Calculated properties

r2SCAN predicts that Li3Sc5O8 in R-3m has an elastic shear modulus of 95 GPa and a Young modulus of 233 GPa.